When In2Ga5As7 [I-4m2] is calculated with PET-OMAD-S (machine-learned potential), the compression modulus is 60 GPa.
We ran GGA-PBEsol on Rh3Cu2In [P4/mmm] and found that its compression modulus is 201 GPa.
We ran PET-OMat-S (machine-learned potential) on CoAgGaSe2S [P1] (remark: not the ground state) and found that its compression modulus is 60 GPa.
When Ti2WAu [Ama2] is calculated with PET-OMAD-S (machine-learned potential), the compression modulus is 175 GPa.
We ran PET-MAD-S 1.6 (machine-learned potential) on BaCdAl2Si [Imm2] and found that its compression modulus is 55 GPa.
We ran GGA-PBEsol on Ca2CdSbBi [Cmc21] and found that its compression modulus is 38 GPa.
When Ru3Zn [P-6m2] is calculated with GGA-PBEsol, the compression modulus is 263 GPa.
When LiBa2TiO6 [Fm-3m] is calculated with MACE-MPA-0 (machine-learned potential), the compression modulus is 73 GPa.